Computed values

With DFT-r2SCAN, we obtain for barium fluoride [Fm-3m] (fluorite, sheared on the (111) plane in the [11-2] direction, all other stresses relaxed to zero) a strain normal to the shear plane at 1.4% shear strain of 0.0 %, a strain normal to the shear plane at 3.5% shear strain of 0.0 %, a strain normal to the shear plane at 7% shear strain of 0.0 %, a strain normal to the shear plane at 10.5% shear strain of 0.0 %, a strain normal to the shear plane at 14% shear strain of 0.1 % and a strain normal to the shear plane at 17.5% shear strain of 0.2 %.
With harmonic transition-state theory on optB88-vdW//rev-vdW-DF2, we obtain for Ir(C2H4)2(acac)* → Ir(C2H4)2* + acac* on Ir(100) (acac: acetylacetonate) (remark: the same calculation in rev-vdW-DF2 missed its lab check on barriers; a bond is so stretched that an adsorbate may be little more than its pieces; it probably has a faster way to split; DFT didn't follow the whole path) a log10 of the reverse reaction rate per site in s⁻¹ at unit coverages and 300 °C of 0.9.